Calculated properties

HISS+SOC gives a (100) thin film of CaPtAl (approximately 7 Å thick, with Si on the outermost Al sites) an average DOS within approximately ±0.2 eV of the Fermi level of 0.274 states/eV per atom.

hybrid DFT (HSE06) gives Cr_{Cu} in LTO La2CuO4 (1 out of 4) an average DOS within approximately ±0.4 eV of the Fermi level of 0.057 states/eV per atom, a spin polarization P close to the Fermi level of -17.87 %, a total spin magnetic moment of the cell of 2.912 μ_B and a maximum atom-resolved spin moment of 2.533 μ_B.

vdW-DF gives the (110) surface of Rh5Pd (P4/mmm) (3.8 Å film) (remark: doubtful: it includes the strain energy of another functional's geometry) a γ_surf of 2.11 J/m^2.

r²SCAN+rVV10+SOC predicts that a sheet of RuI3 (R-3) (2 layers) has a work function of 5.49 eV.